Calculated properties

- BiPr3Rb4S8 in R-3m: r2SCAN+rVV10 average electron effective mass 0.69 m0
- Ac2PrCs3Se6 in C2/m: r2SCAN+rVV10 average electron effective mass 0.52 m0